DFT results

| Compound | Space group | System | Functional | Result |
|---|---|---|---|---|
| ordered Ta0.5Nb0.5N | No. 187 | (11-20) face, 4.4 Å thin film | PBE | work function φ 4.14 eV |
| TaCu | No. 166 | (11-20) face, 5.5 Å thin film | PBEsol | E_surf 2.16 J/m2 |